Calculated properties

| crystal | space group | theory | average distance between Cs and its 15 nearest neighbours [Å] | average distance between Rb and its 15 nearest neighbours [Å] |
|---|---|---|---|---|
| Li2Rb3CsSb2 | Pm | DFT (r2SCAN) | 4.159 | 4.165 |